Calculated properties

When Ti on Nb's site in Li8TaNb7O24 (R3) (site 9b at 0.17 0.83 0.11) is calculated with r²SCAN with HSE06 band edges (remark: further charges may be stable), the (-1/+2) thermodynamic transition level above the valence band edge is 1.31 eV and the (-1/+2) thermodynamic transition level below the conduction band edge is 3.73 eV.
We ran r²SCAN + spin-orbit coupling on orthorhombic La2MnSi (Amm2) and found that its magnetic anisotropy constant K is 0.11 MJ/m³ and its MAE is 0.077 meV per magnetic atom.
When ZnInGaTe2Se2 (C2) is calculated with r²SCAN+rVV10, the rms displacement of Zn along the a axis at 298 K is 0.122 angstrom, the u_rms(Zn) along b at 298 K is 0.125 angstrom, the 298 K rms displacement ⟨u_c²⟩^(1/2) of zinc atoms is 0.121 angstrom, the rms displacement of In along the a axis at 298 K is 0.113 angstrom, the u_rms(In) along b at 298 K is 0.121 angstrom and the 298 K rms displacement ⟨u_c²⟩^(1/2) of indium atoms is 0.115 angstrom.
We ran r²SCAN+rVV10 on orthorhombic Y3InSe (Pnma) and found that its distance to the convex hull is 20 meV atom⁻¹, its cohesive energy per atom is 4.78 eV per atom, its DOS(EF) is 0.49 per eV per atom, its Sommerfeld parameter γ from the bare DOS at EF is 5.75 mJ/(mol K²) and its density ρ is 5.62 g/cm³.
When hexagonal V2GeN (P63/mmc) is calculated with r2SCAN (remark: The state that began with all its spins parallel has moments of quite other sizes, and lies 45 meV per spin above this order in r2SCAN, which is far less than in the model. So its spins don't follow the model, and none of these values can be relied on), the lowest spin-wave speed c_min is 53 km s⁻¹.
When conduction-band electrons in monoclinic SnNS (P21/c) is calculated with HSE06 + spin-orbit coupling, the maximum power factor per unit relaxation time (PF/τ) at 900 K is 97 ×10¹⁰ W/(m K² s).
When CuCr3O8 (C2/m) is calculated with r²SCAN+U, the distance to the convex hull is 41 meV atom⁻¹.
We ran r2SCAN on Cu2HgSiTeS3 (Cm) and found that its unsigned quadrupole coupling constant (QCC) of Hg is 178 MHz, its highest nuclear quadrupole resonance frequency of mercury is 95.3 MHz and its electric field gradient asymmetry η at the silicon nucleus is 0.06.
When Mn(NH3)2I2 (C2/m) is calculated with r²SCAN + spin-orbit coupling, the orbital magnetic moment of manganese with spins along [1 0 0.10] is 0.025 Bohr magnetons and the orbital magnetic moment of manganese with spins along the b axis is 0.011 Bohr magnetons.
We ran r2SCAN on the Mössbauer hyperfine parameters of 193Ir in hexagonal Sc3Ni2IrAl3 (P-62m) and found that its quadrupole splitting (QS) at the Ir site is 0.84 mm/s, its main component Vzz of the EFG tensor at Ir is 5.46 ×10²¹ V/m² and its electric field gradient asymmetry η at the iridium nucleus is 0.00.
When tetragonal TiFeGe2 (P4/nmm) is calculated with r²SCAN + spin-orbit coupling, the magnetic anisotropy constant K is -0.24 MJ/m³ and the MAE is -0.091 meV per magnetic atom.
We ran r²SCAN + spin-orbit coupling on rhombohedral LaCo12B6 (R-3m) and found that its orbital moment of La for a-axis magnetisation is -0.010 Bohr magnetons.